Q: What does r²SCAN+rVV10 give for the reaction P-O + HBr → P-Br + H-O of one molecule with one P-O bond in phosphosilicate glass with one P to eight Si (modelled as Si32P4O74) (at one 1.58 Å bond picked for a low transition state and for a low product, with the attacked P bonded to 4 O, and the leaving O to 1 P and 1 Si at an angle of 143° to the bond, with the molecule beside it, before it reacts) (remark: the glass is a bond-switching model)?
A: The q_Bader(attacked P) is 3.80 e, the Bader charge on the leaving O atom is -1.60 e, the AIM charge on the bromine atom from the reactant molecule is -0.50 e and the atoms-in-molecules (AIM) net charge of the transferred hydrogen is 0.45 e.

Q: What does r²SCAN+rVV10 give for the reaction P-O + HBr → P-Br + H-O of one molecule with one P-O bond in borophosphosilicate glass (BPSG) with 3 B and 2 P atoms per 14 Si atoms (Si28B6P4O75 cell) (at one 1.56 Å bond picked as typical, with the attacked P bonded to 4 O, and the leaving O to 1 P and 1 Si at an angle of 143° to the bond, before the molecule comes) (remark: the glass is a bond-switching model)?
A: The q_Bader(attacked P) is 3.77 e and the Bader charge on the leaving O atom is -1.62 e.